optB88-vdW//rev-vdW-DF2 run on reaction 1/2 [NiCl2]2(g) + 2/3 SiH3CH3(g) → Ni(s) + 2/3 SiCl3CH3(g) + H2(g) (remark: this method missed its lab check, putting depositions too far uphill) finished: ΔE_rxn (electronic) = -2.55 eV, free energy change of the reaction at 200 °C, 1 bar of each gas = -2.59 eV, free energy change of the reaction at 300 °C, 1 bar of each gas = -2.59 eV, free energy change of the reaction at 400 °C, 1 bar of each gas = -2.59 eV
RPBE//rev-vdW-DF2 run on reaction TiCpCl3(g) + 7/6 Si3H8(g) → TiSi2(s) + 3/2 SiCl2(g) + 5/2 C2H4(g) + 13/6 H2(g) (remark: this method missed its lab check, putting depositions too far uphill) finished: ΔE_rxn (electronic) = 2.04 eV, free energy change of the reaction at 200 °C, 1 bar of each gas = -0.34 eV, free energy change of the reaction at 300 °C, 1 bar of each gas = -0.84 eV, free energy change of the reaction at 400 °C, 1 bar of each gas = -1.34 eV